Calculated properties

LAK on r2SCAN geometries gives a Zn atom (bonded to 5 O at 2.00 to 2.12 Å) in amorphous In-Ga-Zn-O (In:Ga:Zn = 1:1:4) (quenched structure 1, no defects) (remark: such values missed their lab check; a learned potential made the glass) a quadrupole coupling C_Q of ⁶⁷Zn of 14.8 MHz.
r2SCAN predicts that a Zn atom (bonded to 4 O; 3.74 Å from the defect) at an O vacancy holding two H (charge +2; as one H on metal and a hydroxyl; the missing O was bonded to 2 Ga and 1 Zn; nearest metals Ga at 2.0 Å, Zn at 2.1 Å, Ga at 2.5 Å, Ga at 3.1 Å and In at 3.4 Å) in amorphous InGaZnO4 (remark: such values missed their lab check; a learned potential made the glass) has a quadrupole coupling C_Q of ⁶⁷Zn of -23.9 MHz and a field-gradient asymmetry η of 0.82.
r2SCAN gives a Zn atom (neighbours O at 1.98, 1.98 and 2.02 Å; H at 1.61 Å; nearest metal Zn at 2.94 Å; 1.61 Å from the defect) at an O vacancy holding one H (charge -1; as H on metal; the missing O was bonded to 1 In, 1 Ga and 2 Zn; nearest metals Zn at 2.1 Å, In at 2.3 Å, Zn at 2.3 Å, Ga at 2.5 Å and Ga at 3.4 Å) in amorphous In-Ga-Zn-O (In:Ga:Zn = 1:1:2) (remark: such values missed their lab check; a learned potential made the glass; metals trap two of the electrons, and in HSE06 such forms are almost never as stable as charge +1; includes a lasting rearrangement of the glass) a quadrupole coupling C_Q of ⁶⁷Zn of -17.1 MHz and a field-gradient asymmetry η of 0.22.
LAK on r2SCAN geometries predicts that a Zn atom (bonded to 4 O at 1.88 to 2.03 Å) in amorphous In-Ga-Zn-O (In:Ga:Zn = 4:2:3) (quenched structure 2, no defects) (remark: such values missed their lab check; a learned potential made the glass) has a quadrupole coupling C_Q of ⁶⁷Zn of 21.3 MHz.
HSE06 on r2SCAN geometries gives a Zn atom (neighbours O at 1.89, 1.95, 1.95 and 2.11 Å; nearest metal Zn at 2.81 Å; 2.24 Å from the defect) at an O vacancy (charge +2; the missing O was bonded to 1 Ga and 3 Zn; nearest metals Ga at 2.1 Å, Zn at 2.2 Å, Zn at 2.2 Å, Zn at 2.2 Å and Ga at 3.0 Å) in amorphous Ga-Zn oxide (Ga:Zn = 1:1) (remark: such values missed their lab check; a learned potential made the glass; includes a lasting rearrangement of the glass) a quadrupole coupling C_Q of ⁶⁷Zn of 28.4 MHz and a field-gradient asymmetry η of 0.46.
LAK on r2SCAN geometries predicts that a Zn atom (bonded to 4 O; 3.96 Å from the defect) at an O vacancy (charge 0; the missing O was bonded to 1 Ga and 2 Zn; nearest metals Ga at 1.5 Å, Zn at 1.6 Å, Zn at 2.6 Å, Ga at 2.9 Å and Zn at 3.7 Å) in amorphous In-Ga-Zn-O (In:Ga:Zn = 1:3:6) (remark: such values missed their lab check; a learned potential made the glass; includes a lasting rearrangement of the glass) has a quadrupole coupling C_Q of ⁶⁷Zn of -13.0 MHz.
LAK on r2SCAN geometries gives a Zn atom (bonded to 4 O; 3.11 Å from the defect) at interstitial H (charge -1; as a hydroxyl; nearest metals Zn at 2.0 Å, Zn at 2.2 Å, Zn at 2.6 Å, In at 2.6 Å and Zn at 2.7 Å) in a-InZnO (In:Zn = 1:3) (remark: such values missed their lab check; a learned potential made the glass; it may ionize in a larger cell; metals trap two of the electrons, and in HSE06 such forms are almost never as stable as charge +1) a quadrupole coupling C_Q of ⁶⁷Zn of -11.9 MHz.
r2SCAN predicts that a Zn atom (bonded to 4 O; 1.97 Å from the defect) at an O vacancy (charge 0; the missing O was bonded to 2 Ga and 1 Zn; nearest metals Ga at 1.4 Å, Ga at 1.7 Å, Zn at 2.0 Å, Zn at 3.0 Å and In at 3.2 Å) in amorphous In-Ga-Zn-O (In:Ga:Zn = 2:1:2) (remark: such values missed their lab check; a learned potential made the glass) has a quadrupole coupling C_Q of ⁶⁷Zn of 17.2 MHz and a field-gradient asymmetry η of 0.75.
LAK on r2SCAN geometries gives a Zn atom (bonded to 4 O; 2.55 Å from the defect) at interstitial H (charge -1; as a hydroxyl; nearest metals Ga at 2.4 Å, Zn at 2.5 Å, In at 3.1 Å, Ga at 3.4 Å and Zn at 3.7 Å) in amorphous In-Ga-Zn-O (In:Ga:Zn = 1:3:2) (remark: such values missed their lab check; a learned potential made the glass; it may ionize in a larger cell; metals trap two of the electrons, and in HSE06 such forms are almost never as stable as charge +1) a quadrupole coupling C_Q of ⁶⁷Zn of 16.8 MHz.
LAK on r2SCAN geometries predicts that a Zn atom (bonded to 4 O; 3.86 Å from the defect) at an O vacancy (charge 0; the missing O was bonded to 2 In and 2 Zn; nearest metals In at 2.0 Å, Zn at 2.0 Å, Zn at 2.1 Å, In at 2.4 Å and Zn at 3.4 Å) in a-InZnO (In:Zn = 1:2) (remark: such values missed their lab check; a learned potential made the glass; it may ionize in a larger cell) has a quadrupole coupling C_Q of ⁶⁷Zn of -16.6 MHz.
HSE06 on r2SCAN geometries gives a Zn atom (bonded to 4 O at 1.93 to 2.14 Å) in amorphous In-Ga-Zn-O (In:Ga:Zn = 3:1:2) (quenched structure 6, no defects) (remark: such values missed their lab check; a learned potential made the glass) a quadrupole coupling C_Q of ⁶⁷Zn of 30.5 MHz.
LAK on r2SCAN geometries gives a Zn atom (bonded to 6 O at 2.05 to 2.33 Å) in a-GaZnO (Ga:Zn = 2:1) (quenched structure 1, no defects) (remark: such values missed their lab check; a learned potential made the glass) a quadrupole coupling C_Q of ⁶⁷Zn of -19.1 MHz.
r2SCAN predicts that a Zn atom (bonded to 5 O; to 4 O without the defect; 2.52 Å from the defect) at interstitial H (charge +1; as a hydroxyl; nearest metals Ga at 2.4 Å, Zn at 2.5 Å, Zn at 2.5 Å, Zn at 2.6 Å and Zn at 2.8 Å) in amorphous Ga-Zn oxide (Ga:Zn = 1:2) (remark: such values missed their lab check; a learned potential made the glass; includes a lasting rearrangement of the glass) has a quadrupole coupling C_Q of ⁶⁷Zn of -16.5 MHz and a field-gradient asymmetry η of 0.27.
LAK on r2SCAN geometries predicts that a Zn atom (bonded to 4 O; 3.97 Å from the defect) at an O vacancy (charge 0; the missing O was bonded to 4 Zn; nearest metals Zn at 1.5 Å, Zn at 1.6 Å, Zn at 2.3 Å, Zn at 2.4 Å and Zn at 3.6 Å) in a-GaZnO (Ga:Zn = 1:5) (remark: such values missed their lab check; a learned potential made the glass) has a quadrupole coupling C_Q of ⁶⁷Zn of 19.5 MHz.